Simulation summary

RPBE//rev-vdW-DF2 predicts that CH3OH* decomposition to CH2OH* + H* over Ir(111) in the presence of coadsorbed ethylcyclopentadienyl (EtCp) at 1.9 nm⁻² (lateral cell area: 1.61 nm²) (remark: not checked against measurements) has an energy of reaction with all species adsorbed separately of -0.40 eV.
r2SCAN+rVV10 predicts that Cl at the Ru(0001)/bilayer graphene coincidence interface (minimum-energy site, area per solute 0.82 nm², surface cells matched 13:16, θ = 13.9°, ε_graphene = -1% and -1%) (remark: an idealized interface, with no sites tried inside the graphene) has a smallest Cl-Ru spacing around the Cl solute of 2.33 angstrom, a smallest Cl-C spacing around the Cl solute of 2.84 angstrom, a net atomic charge of the Cl solute (Bader) of -0.52 e, an atomic magnetic moment of the Cl solute, Hirshfeld partitioning of 0.00 Bohr magnetons and a Voronoi atomic volume of segregated Cl of 15.5 Å3.
r2SCAN ΔSCF on r2SCAN+rVV10 geometries gives a Cl atom (bonded to W, and to Ti of the surface; Cl-W 2.56 Å, Cl-surface Ti 2.45 Å) of intact adsorbed WOCl4 on clean TiN(100) surface (θ = 0.86 nm⁻²) (remark: its lab check passed, but had no case like this) a Cl 2p3/2 binding energy (referenced to the Fermi level, calibrated to one measured line) of 198.81 eV.
HSE06 on r2SCAN geometries predicts that an O atom (bonded to 3 Ga; 3.71 Å from the defect) at an O vacancy (charge +2; the missing O was bonded to 3 Ga; nearest metals Ga at 1.9 Å, Ga at 2.1 Å, Ga at 2.4 Å, Ga at 3.5 Å and Ga at 3.5 Å) in amorphous Ga2O3 (a-Ga2O3) (remark: such values missed their lab check; a learned potential made the glass) has a C_Q(¹⁷O) of 5.77 MHz.